Compound & Space group & System & Method & Remark & Result \\
\hline
a-InZnO (In:Zn = 1:3) & - & O atom (bonded to 4 Zn; 3.03 Å from the defect) at interstitial H (charge -1; as a hydroxyl; nearest metals Zn at 2.2 Å, Zn at 2.4 Å, Zn at 2.4 Å, In at 2.6 Å and Zn at 2.7 Å) & HSE06 on r2SCAN geometries & such values missed their lab check; a learned potential made the glass; it may ionize in a larger cell; metals trap two of the electrons, and in HSE06 such forms are almost never as stable as charge +1; includes a lasting rearrangement of the glass & ¹⁷O quadrupole coupling constant (C_Q) -3.12 MHz \\
reaction Pt(CH3)3(Cp)* → Pt(CH3)3* + (Cp)* on Si-terminated PtSi(011) (axes b < a < c) & - & - & harmonic transition-state theory on rev-vdW-DF2 & this method missed its lab check on barriers; the path may rise further; only an estimate, as no saddle converged & log10 k$_{f}$(200 °C) in s⁻¹ 5.8; log10 k$_{f}$(300 °C) in s⁻¹ 7.1; log10 k$_{f}$(400 °C) in s⁻¹ 8.0; log10(k$_{rev}$/s⁻¹) at 300 °C, per site at unit coverages -9.9; reactive sticking coefficient at 300 °C (log10) -3.9 \\
rhombohedral dicalcium nitride & R-3m & - & RPBE + Boltzmann transport with electron-phonon scattering & the same calculation in r2SCAN missed its lab check; without dispersion, so weakly bound layers or chains may lie too far apart & electron-phonon resistivity at 295 K along [100] 9.20 μΩ-cm; phonon-limited electrical resistivity along c at 295 K 160 μΩ-cm; electron-phonon resistivity ρ$_{e}$-ph at 295 K (inverse of the orientationally averaged conductivity) 13.4 μΩ-cm; electron mean free path at 295 K, ρλ/ρ$_{ph}$ 22.7 nm \\
gas-phase ligand exchange between SiCl$_{4}$ and Si$_{2}$H$_{6}$ to form SiHCl$_{3}$ and SiH$_{3}$SiH$_{2}$Cl & - & - & transition-state theory with Eckart tunneling on r2SCAN-D4//ωB97X-D3(BJ) & not checked against measurements & log10 of the high-pressure-limit rate constant (cm³ molecule⁻¹ s⁻¹) at 100 °C -38.0; log10 of the high-pressure-limit rate constant (cm³ molecule⁻¹ s⁻¹) at 200 °C -32.9; log10 of the high-pressure-limit rate constant (cm³ molecule⁻¹ s⁻¹) at 300 °C -29.6; log10 of the high-pressure-limit rate constant (cm³ molecule⁻¹ s⁻¹) at 400 °C -27.2 \\